DFT results

When NaBaP in No. 189 (start: r²SCAN) is calculated with GW (G0W0 from r2SCAN), the calculated band gap E_g is 1.83 eV.
When TlTe2 in P-3m1 is calculated with DFT (PBEsol), the cell volume per atom is 30.6 Å³ per atom.
When Au2HgSn3 in No. 193 is calculated with r2SCAN+rVV10, the cell volume per atom is 24.2 Å³ per atom.
When CuAu2Zn in No. 225 is calculated with r2SCAN meta-GGA, the mass per unit volume is 14.46 g/cm3, the E_compound − E_competing phases is -7 meV atom⁻¹, the cohesive energy of the solid is 3.21 eV/atom and the density of states at the Fermi energy is 0.26 per eV per atom.
We ran r2SCAN meta-GGA on CaNi2B2 in No. 139 and found that its minimum directional plasma frequency is 4.79 eV, its free-carrier plasma frequency along the direction where it is highest is 5.49 eV, its square root of the Fermi-surface average of v_F² is 5.81 10⁵ m/s, its resistivity × mean free path (ρλ) is 10.6 10⁻¹⁶ Ω m², its best-axis ρλ product is 9.4 10⁻¹⁶ Ω m² and its ρ_0λ along the worst transport axis is 14.5 10⁻¹⁶ Ω m².
We ran r2SCAN meta-GGA on Ba5Cu42P10 in No. 123 and found that its magnetization M is 0.00 Bohr magnetons per atom.
We ran HSE06 hybrid DFT on KIrCdH6 in No. 216 and found that its calculated E_g (direct) is 4.62 eV.
When H5O2F in No. 18 is calculated with r2SCAN meta-GGA, the cell volume per atom is 7.5 Å³ per atom.
When CsPtH in Cmcm is calculated with r2SCAN meta-GGA, the cell volume per atom is 26.3 Å³ per atom.
When NbMoIrPt in No. 25 is calculated with DFT-LDA, the mass per unit volume is 16.02 g/cm3 and the density of states at the Fermi energy is 0.69 per eV per atom.
When TaSbO4 in No. 15 is calculated with r2SCAN meta-GGA, the mass per unit volume is 7.41 g/cm3, the E_compound − E_competing phases is 6 meV atom⁻¹ and the cohesive energy of the solid is 6.06 eV/atom. When TaSbO4 (stibiotantalite, Pna21) is measured, the density is 7.46 g/cm³.
When Pb2SbCl in No. 194 is calculated with r2SCAN+rVV10, the magnetization M is 0.00 Bohr magnetons per atom.
When NaMg4V3O12 in I-42d is calculated with r2SCAN meta-GGA, the formation energy per atom is -2.80 eV/atom.
We ran r2SCAN meta-GGA on RhZn2 in P4/mmm and found that its mass per unit volume is 7.88 g/cm3, its cohesive energy of the solid is 3.15 eV/atom and its density of states at the Fermi energy is 0.263 per eV per atom.
We ran r2SCAN+rVV10 on KBa4As3O in No. 140 and found that its formation energy per atom is -1.61 eV/atom.
We ran r2SCAN meta-GGA on Li3Sc(BO3)2 in C2 and found that its formation energy per atom is -2.76 eV/atom.
We ran DFT (PBEsol) on SrLuS2 in No. 166 and found that its ρ(300 K) for 8 nm × 8 nm wire is 36.6 μΩ·cm.
When RbCaSb in No. 129 is calculated with HSE06 hybrid DFT, the calculated band gap E_g is 2.24 eV.
When ordered Zr0.5Ti0.5Tc in No. 225 is calculated with r2SCAN meta-GGA, the magnetization M is 0.00 Bohr magnetons per atom.
When YScS2I2 in Pmm2 is calculated with HSE06 hybrid DFT, the calculated E_g (direct) is 2.98 eV.
When Li2SrTl in No. 225 is calculated with r2SCAN meta-GGA, the mass per unit volume is 5.18 g/cm3, the cohesive energy of the solid is 2.02 eV/atom and the density of states at the Fermi energy is 0.749 per eV per atom.
When LiFeSi in No. 11 is calculated with r2SCAN meta-GGA, the cell volume per atom is 13.6 Å³ per atom.
When NaInO in No. 63 is calculated with r2SCAN meta-GGA, the cell volume per atom is 17.1 Å³ per atom.
We ran r2SCAN meta-GGA on ReGaAl2 in P42/mnm and found that its formation energy per atom is -0.15 eV/atom.
When ZnZrN2 in No. 194 is calculated with PET-OMAD, Reuss's bound at 300 K (on a structure that the potential relaxed and DFT didn't), the Reuss bulk modulus at 300 K from a machine-learning interatomic potential is 160 GPa.
When sulvanite-type Cu3NbS4 in P-43m (temperature: 300, bands: hse06, carriers: electrons, doping: 19) is calculated with perturbation theory (r2SCAN), the ε_inf specified in the AMSET settings is 6.1.
We ran r2SCAN meta-GGA on CaAl2H2 in No. 164 and found that its mass per unit volume is 2.08 g/cm3, its E_compound − E_competing phases is 107 meV atom⁻¹ and its density of states at the Fermi energy is 0.05 per eV per atom.
We ran DFT (PBEsol) on CoTi2S4 in Fd-3m (remark: the magnetic order is undecided) and found that its magnetization M is 0.16 Bohr magnetons per atom.
We ran r2SCAN+rVV10 on CaGaF5 in C2/c and found that its formation energy per atom is -3.51 eV/atom.
When TiGe in No. 62 is calculated with DFT (PBEsol), the ρ(300 K) for 8 nm × 8 nm wire is 71.7 μΩ·cm.
When Mo2O6·H2O in No. 146 is calculated with r2SCAN+rVV10 (remark: without LO-TO splitting), the ω_max(Γ) is 3471 cm⁻¹.
When PtS2 in No. 186 is calculated with r2SCAN+rVV10, the conduction-band effective mass is 0.35 m_0.